1. (11-20) In3Pt2 surface [P-3m1]: r2SCAN E_vac − E_F 4.58 eV
2. (011) CuSeO4 surface [Pnma]: r²SCAN+U+rVV10 ionization potential (IP) 8.20 eV